Task: estimate the ωB97X-D3(BJ) result for the gas-phase adduct of Pt(OH)F5 with H2O preceding protonolysis to Pt(OH)2F4 and HF (triplet).
Answer: entropy at 298 K and 1 bar relative to the separated reactants -147.3 J/(mol K), F-O distance (additional bond between the two reactants) 2.10 Å, F-O Mayer bond order (additional bond between the two reactants) 0.32, total Hirshfeld charge on the first reactant's atoms -0.34 e and net spin population on the first reactant's atoms 1.23

Task: estimate the ωB97X-D3(BJ) result for the exit-channel complex of the gas-phase Mo(CH3)2Cl2 + Al(CH3)3 → Mo(CH3)3Cl + Al(CH3)2Cl ligand exchange (triplet).
Answer: entropy at 298 K and 1 bar relative to the separated reactants -174.3 J/(mol K), Cl-Al distance (additional bond between the two reactants) 2.35 Å, Cl-Al Mayer bond order (additional bond between the two reactants) 0.50, total Hirshfeld charge on the first reactant's atoms 0.07 e and net spin population on the first reactant's atoms 1.94

Q: What does ωB97X-D3(BJ) give for the product complex of the gas-phase abstraction Al(CH3CH(CH3)O)(CH3)2 + CF3 → Al(CH3CH(CH2)O)(CH3)2 + CHF3 (doublet)?
A: The entropy at 298 K and 1 bar relative to the separated reactants is -157.6 J/(mol K), the Al-F distance (additional bond between the two reactants) is 2.35 Å, the Al-F Mayer bond order (additional bond between the two reactants) is 0.13, the total Hirshfeld charge on the first reactant's atoms is -0.05 e and the net spin population on the first reactant's atoms is 0.99.

Task: estimate the ωB97X-D3(BJ) result for an intermediate species in the vapor-phase ligand exchange of TaH(CH3)2Cl2 with AlH3 producing TaH2(CH3)Cl2 and AlH2(CH3) (singlet, with both the old and the new bonds).
Answer: entropy at 298 K and 1 bar relative to the separated reactants -159.2 J/(mol K), Ta-Al distance (additional bond between the two reactants) 2.77 Å, Ta-Al Mayer bond order (additional bond between the two reactants) 0.39 and total Hirshfeld charge on the first reactant's atoms 0.10 e

Task: estimate the ωB97X-D3(BJ) result for the gas-phase adduct of InF3 with H2O2 preceding protonolysis to In(OOH)F2 and HF (singlet).
Answer: entropy at 298 K and 1 bar relative to the separated reactants -145.1 J/(mol K) and total Hirshfeld charge on the first reactant's atoms -0.16 e

Q: What does ωB97X-D3(BJ) give for an intermediate species in the vapor-phase ligand exchange of Hf(CH3)2Cl2 with Al(CH3)3 producing Hf(CH3)3Cl and Al(CH3)2Cl (singlet, with both the old and the new bonds, off the path)?
A: The entropy at 298 K and 1 bar relative to the separated reactants is -186.5 J/(mol K), the Hf-Al distance (additional bond between the two reactants) is 2.82 Å, the Hf-Al Mayer bond order (additional bond between the two reactants) is 0.16, the Hf-C distance (additional bond between the two reactants) is 2.77 Å, the Hf-C Mayer bond order (additional bond between the two reactants) is 0.23 and the total Hirshfeld charge on the first reactant's atoms is -0.08 e.

Q: What does ωB97X-D3(BJ) give for the gas-phase adduct of IrCl3 with N2H4 preceding oxidative addition to form Ir(NH2)2Cl3 (triplet)?
A: The entropy at 298 K and 1 bar relative to the separated reactants is -167.2 J/(mol K), the total Hirshfeld charge on the first reactant's atoms is -0.35 e and the net spin population on the first reactant's atoms is 1.94.

Q: What does ωB97X-D3(BJ) give for an intermediate of the gas-phase ligand exchange Rh(hfac)(CO)2 + BH3 → RhH(CO)2 + BH2OC(CF3)(CHC(CF3)(O)) (singlet, with both the old and the new bonds; hfac: hexafluoroacetylacetonate)?
A: The entropy at 298 K and 1 bar relative to the separated reactants is -131.8 J/(mol K), the Rh-B distance (additional bond between the two reactants) is 2.36 Å, the Rh-B Mayer bond order (additional bond between the two reactants) is 0.21 and the total Hirshfeld charge on the first reactant's atoms is 0.22 e.

Task: estimate the ωB97X-D3(BJ) result for the pre-reaction complex of the gas-phase ligand exchange TiH3Cl + BH3 → TiH4 + BH2Cl (singlet).
Answer: entropy at 298 K and 1 bar relative to the separated reactants -143.9 J/(mol K), Ti-B distance (additional bond between the two reactants) 2.10 Å, Ti-B Mayer bond order (additional bond between the two reactants) 0.64, Ti-H distance (additional bond between the two reactants) 1.93 Å, Ti-H Mayer bond order (additional bond between the two reactants) 0.29 and H-B distance (additional bond between the two reactants) 1.27 Å

Task: estimate the ωB97X-D3(BJ) result for the product complex for the gas-phase protonolysis reaction Hf(CH3O)3F + HF → Hf(CH3O)2F2 + CH3OH (singlet).
Answer: entropy at 298 K and 1 bar relative to the separated reactants -138.0 J/(mol K) and total Hirshfeld charge on the first reactant's atoms 0.11 e

Q: What does ωB97X-D3(BJ) give for an intermediate of the gas-phase ligand exchange Rh(hfac)(CO)2 + AlH(CH3)2 → RhH(CO)2 + Al(hfac)(CH3)2 (singlet, with both the old and the new bonds; hfac: hexafluoroacetylacetonate)?
A: The entropy at 298 K and 1 bar relative to the separated reactants is -169.3 J/(mol K), the Rh-Al distance (additional bond between the two reactants) is 2.63 Å, the Rh-Al Mayer bond order (additional bond between the two reactants) is 0.31 and the total Hirshfeld charge on the first reactant's atoms is 0.07 e.

Task: estimate the ωB97X-D3(BJ) result for the reactant complex of the gas-phase ligand exchange NbH3Cp2 + AlH3 → NbH4Cp + AlH2Cp (singlet).
Answer: entropy at 298 K and 1 bar relative to the separated reactants -148.7 J/(mol K), Nb-Al distance (additional bond between the two reactants) 3.23 Å, Nb-Al Mayer bond order (additional bond between the two reactants) 0.30, H-Al distance (additional bond between the two reactants) 1.77 Å, H-Al Mayer bond order (additional bond between the two reactants) 0.31 and total Hirshfeld charge on the first reactant's atoms 0.33 e

Q: What does ωB97X-D3(BJ) give for the product complex of the gas-phase ligand exchange SnCl2 + SiH2I2 → SnClI + SiH2ClI (singlet)?
A: The entropy at 298 K and 1 bar relative to the separated reactants is -158.0 J/(mol K), the Sn-I distance (additional bond between the two reactants) is 3.13 Å, the Sn-I Mayer bond order (additional bond between the two reactants) is 0.33 and the total Hirshfeld charge on the first reactant's atoms is -0.07 e.

Task: estimate the ωB97X-D3(BJ) result for the encounter complex of the gas-phase protolysis AlH(CH3)2 + (CH3)3CNH2 → AlH((CH3)3CNH)(CH3) + CH4 (singlet).
Answer: entropy at 298 K and 1 bar relative to the separated reactants -176.6 J/(mol K) and total Hirshfeld charge on the first reactant's atoms -0.33 e

Task: estimate the ωB97X-D3(BJ) result for the pre-reaction complex of the gas-phase ligand exchange MoHCl3 + SiH4 → MoH2Cl2 + SiH3Cl (triplet).
Answer: entropy at 298 K and 1 bar relative to the separated reactants -114.9 J/(mol K), total Hirshfeld charge on the first reactant's atoms -0.04 e and net spin population on the first reactant's atoms 1.98

Task: estimate the ωB97X-D3(BJ) result for the reactant complex of the gas-phase ligand exchange ZrH3Cl + BH3 → ZrH4 + BH2Cl (singlet).
Answer: entropy at 298 K and 1 bar relative to the separated reactants -143.7 J/(mol K), Zr-B distance (additional bond between the two reactants) 2.27 Å, Zr-B Mayer bond order (additional bond between the two reactants) 0.56, Zr-H distance (additional bond between the two reactants) 2.09 Å, Zr-H Mayer bond order (additional bond between the two reactants) 0.26 and H-B distance (additional bond between the two reactants) 1.26 Å